Simulation summary

When the point defect In_Hg in ordered Cd0.75Hg0.25S0.5Se0.5 [#160] (1/4 substitution) is calculated with rev-vdW-DF2, the calculated electronic gap between occupied and empty levels is 0.000 eV.
When a freestanding sheet of SnWS4 [#59] (2 monolayers) is calculated with rVV10, the near-Fermi-level density of states (DOS, window half-width ≈ 0.2 eV) is 0.359 states/eV per atom.
When the neutral point defect V_B (site 3 of 5) in B5SbAs4 [#160] (30 atoms per supercell) is calculated with PBEsol, the calculated widest band gap in the vicinity of the Fermi level is 0.203 eV and the calculated electronic gap between occupied and empty levels is 0.000 eV.
We ran r2SCAN on the point defect Te_S (next to 3 Hf) in TaHfS2Se2 [#156] (1/8 substitution) (remark: doubtful: it includes the strain energy of another functional's geometry) and found that its substitution energy is 1.56 eV.